Computed values

Crystal & Symmetry & System & Theory & Remark & Result \\
\hline
rhombohedral Ca₂Rh₃Zn & R-3m & uniaxial strain ∥ [0001]: +1% & r2SCAN meta-GGA & - & cell volume per atom 17.8 A^3/atom \\
rhombohedral CoTiCl₆ & R-3 & lattice fixed to that of MnTiCl₆ & DFT (PBEsol) & - & magnetic moment 0.38 μB/atom \\
orthorhombic Cd₃STe₂ & Imm2 & - & r2SCAN meta-GGA & - & hole effective mass (harmonic mean over directions) 0.234 m₀ \\
NbAs & I41md & +1.5% shear strain between [100] and [001] & DFT (PBEsol) & - & E_strained − E_unstrained 0.791 meV/atom; stress in shear 1.142 GPa \\
tetragonal Sc₅In₃ & I4/mmm & - & MACE-MPA-0 (machine-learned potential) & - & compression modulus 60 GPa \\
orthorhombic Hf₄NbCrN₆ & Amm2 & - & HSE06 hybrid DFT & - & cell volume per atom 11.2 A^3/atom \\
Co8InGaAl6 & Fmmm & - & optPBE-vdW & - & density of states N(E) averaged over approximately EF ± 0.4 eV 0.569 states/eV per atom \\
B2 strontium sulphide & - & at 3 GPa & DFT (PBEsol) & - & effective mass of electrons 0.31 m₀ \\
rhombohedral IrTeBr & R3m & - & DFT-LDA & - & cell volume per atom 24.6 A^3/atom \\
hexagonal TaCr₆Ge₆ & P6/mmm & - & PET-OMat-S (machine-learned potential) & - & elastic stiffness coefficient c44 101.2 GPa; Hill-averaged Poisson ratio 0.254; polycrystalline longitudinal sound velocity 5.938 km/s; isotropic aggregate VS 3.409 km/s; Debye temperature (elastic) 470.2 K \\
Mo4AgGeC2 & P-6m2 & - & DFT-LDA & - & cell volume per atom 13.1 A^3/atom \\
orthorhombic Hf₂Co₂Zn & Immm & - & r2SCAN meta-GGA & - & power reflection coefficient at 589 nm 56.96 %; index of refraction at 193 nm 1.530 \\
monoclinic Ca₄SnGeTe₆ & C2/m & - & SevenNet-l3i5 (machine-learned potential) & - & cell volume per atom 32.2 A^3/atom \\
tetragonal Sc₅SiTe₄ & I4/m & under biaxial strain of +3% in the (001) plane & r2SCAN meta-GGA & - & out-of-plane strain normal to (001) -1.059 % \\
monoclinic Ag₂Ta₂Se₅S & Cm & uniaxial strain ∥ [010]: +1% & r2SCAN meta-GGA & - & computed electronic band gap 0.00 eV \\
hexagonal WTaS₄ & P-6m2 & - & rev-vdW-DF2 & - & cell volume per atom 18.6 A^3/atom \\
tetragonal Ge₈S₃Se₄Te & P4/mmm & - & DFT (PBEsol) & - & computed electronic band gap 0.00 eV \\
Rb2HgF6 & Fm-3m & - & MS0 & - & formation energy per atom -1.76 eV per atom \\
tetragonal AuTaF₆ & P4₂/mcm & lattice fixed to that of AgTaF₆ & r2SCAN0+SOC & - & computed electronic band gap 4.20 eV \\
tetragonal Ir₂Pt₂Ni₃Al₇ & P4/mmm & - & DFT (PBEsol) & - & cell volume per atom 13.0 A^3/atom \\
monoclinic Zr₄PSe₅ & C2/m & +2.4% biaxial strain parallel to (001), zero out-of-plane strain & DFT-LDA & doubtful & density of states N(E) averaged over approximately EF ± 0.2 eV 0.387 states/eV per atom \\
rhombohedral W₄C₃ & R-3m & - & DFT (PBEsol) & - & lowest optical phonon frequency at Γ (imaginary shown as negative) 74.73 cm⁻¹ \\
tetragonal CsNa₂SbSe₄ & I-42m & - & HSE06 hybrid DFT & - & formation energy per atom -0.90 eV per atom \\
monoclinic Al₆Sb₅As & Cm & - & HSE06@PBE & - & computed electronic band gap 1.67 eV \\